Hf4Fe2AsP in Pm was studied in DFT-r2SCAN, where its D(EF) with spin-orbit interaction equals 0.41 per eV per atom.
tetragonal CaIrAuGa2 in P4/nmm, #129 was studied in DFT-r2SCAN, where its formation energy equals -0.63 eV/atom.